{"formula": "MnCu5P", "sg": "P4/mmm, No. 123", "xc": "PBEsol+DMFT", "maximum PM-phase persistent d-shell moment [Bohr magnetons]": 3.637, "max. d-shell μ_inst [Bohr magnetons]": 3.736}
{"formula": "Ag2MoBr6", "sg": "R-3", "case": "+0.5% uniaxial strain along [11-20]", "xc": "r²SCAN+rVV10", "net magnetization [μ_B/atom]": 0.22}
{"formula": "Zn8S3Se4Te", "sg": "P4/mmm, No. 123", "xc": "HSE06", "calculated band gap [eV]": 0.00}
{"formula": "Ti2SiGeO8", "sg": "I-4m2", "case": "on the lattice of Zr2SiGeO8", "xc": "SCAN+rVV10", "conduction-band effective mass [mₑ]": 4.36}